Simulation summary

We ran GGA-PBEsol on rhombohedral Hf3VC3N (space group R3m, no. 160) and found that its density of states within about 0.2 eV of the Fermi level is 0.231 states/eV per atom, its shear modulus (Hill average) is 197.5 GPa, its Young's modulus (Hill average) is 475.1 GPa, its elastic constant C11 is 519.8 GPa, its elastic constant C12 is 125.6 GPa and its elastic constant C13 is 151.8 GPa. We ran r²SCAN on cubic YGa3 (space group Pm-3m, no. 221) ((001) plane strained biaxially by -3%, remaining dimensions unchanged) (remark: without LO-TO splitting) and found that its highest zone-center phonon is 237 cm⁻¹. We ran GGA-PBEsol on tetragonal Fe2NiB (space group I-4, no. 82) and found that its calculated band gap is 0.00 eV. We ran r²SCAN on rhombohedral ZnInF6 (space group R-3, no. 148) and found that its density of states within about 0.2 eV of the Fermi level is 0.959 states/eV per atom. We ran r²SCAN on tetragonal UAsTe (space group P4/nmm, no. 129) and found that its bulk modulus is 70 GPa. When Mo6MnFeAl4C4 (space group Cm) is calculated with r²SCAN (remark: doubtful), the volume is 12.7 Å³ per atom. We ran r²SCAN on orthorhombic WGeO4 (space group Pnna, no. 52) ((001) plane strained biaxially by +2%, remaining dimensions unchanged) and found that its energy relative to the unstrained cell is 6.380 meV/atom and its mean in-plane stress, positive in tension is 4.134 GPa. When rhombohedral ordered SnS0.25Se0.5Te0.25 (space group R3m, no. 160) (lattice fixed to that of Ge4SSe2Te) is calculated with r²SCAN (remark: doubtful: the result may have an error that comes from the set-up or the analysis), the mean distance from the Sn site to its first shell of neighbours is 2.881 Å. When SnS (space group P63mc) (at 1.5 GPa) is calculated with B1WC (remark: doubtful: it includes the strain energy of another functional's geometry), the enthalpy relative to the rocksalt structure is 201.2 meV/atom. When tetragonal AgRu (space group P4/mmm, no. 123) is calculated with GGA-PBEsol, the magnetic moment is 0.00 μB per atom. We ran PET-OMat-S (machine-learned potential) on orthorhombic ordered Sr1.5Ca1.5Zn (space group Pmm2, no. 25) and found that its lowest optical phonon at the zone centre (negative if imaginary) is 54.97 cm⁻¹. We ran SevenNet-l3i5 (machine-learned potential) on tetragonal Mn4Fe3Ni (space group P-4m2, no. 115) and found that its bulk modulus is 263 GPa.